ordered NaBr0.25Cl0.75 (No. 38), on the lattice of Ag4BrCl3
functional: M05-2X
calculated minimum direct band gap: 8.331 eV

CsScC2S6 (No. 148)
functional: r2SCAN
calculated minimum direct band gap: 1.492 eV

ordered Zr0.5Ti0.5S3 (No. 6), +3.6% shear strain between [010] and [001]
functional: HSE06+D3(BJ)
calculated minimum direct band gap: 1.468 eV
total energy per atom referenced to zero strain: 2.178 meV/atom
shearing stress (τ): 1.018 GPa

layered LiCoO2 (R-3m), +2.4% uniaxial strain along [1-100]
functional: PBEsol+U
calculated minimum direct band gap: 2.860 eV